{"compound": "Ga4La3Pt4", "space_group": "#71", "method": "DFT (PBEsol)", "energy of formation [eV per atom]": -0.95}
{"compound": "HfNTi3", "space_group": "#38", "method": "DFT (PBEsol)", "energy of formation [eV per atom]": -0.79}
{"compound": "Hf3ZrS2Se6", "space_group": "Pm", "system": "sheet, 1 layer", "method": "rVV10", "energy of formation [eV per atom]": -1.29}
{"compound": "AlMg3O8ScSi", "space_group": "#8", "method": "SCAN+rVV10", "remark": "doubtful: it includes the strain energy of another functional's geometry", "energy of formation [eV per atom]": -3.18}
{"compound": "BaFeMnP2", "space_group": "#119", "method": "MACE-MPA-0 (machine-learned potential)", "energy of formation [eV per atom]": -0.80}
{"compound": "BiSb3Se2Te4", "space_group": "#6", "method": "PET-OMAD-S+D3(BJ) (machine-learned potential)", "energy of formation [eV per atom]": -0.21}
{"compound": "GeTiY", "space_group": "#139", "method": "DFT-LDA", "remark": "doubtful: it includes the strain energy of another functional's geometry", "energy of formation [eV per atom]": -0.70}
{"compound": "Rb6AsBi", "space_group": "P-6m2", "method": "MACE-MPA-0 (machine-learned potential)", "energy of formation [eV per atom]": -0.29}
{"compound": "CoO8Cl2", "space_group": "R-3", "system": "sheet, 1 layer", "method": "mBEEF", "remark": "doubtful: it includes the strain energy of another functional's geometry", "energy of formation [eV per atom]": -0.22}
{"compound": "AuCuIr6Y8", "space_group": "#139", "method": "DFT-LDA", "remark": "doubtful: it includes the strain energy of another functional's geometry", "energy of formation [eV per atom]": -0.73}
{"compound": "Co4Ni4Ti3Zn4Zr", "space_group": "#23", "method": "DFT (r2SCAN)", "energy of formation [eV per atom]": -0.31}
{"compound": "GaN2Ti4", "space_group": "#63", "method": "DFT (PBEsol)", "energy of formation [eV per atom]": -1.38}